{"formula": "GaCl", "sg": "Fm-3m", "xc": "r2SCAN+U+rVV10", "formation enthalpy [eV/atom]": -0.65}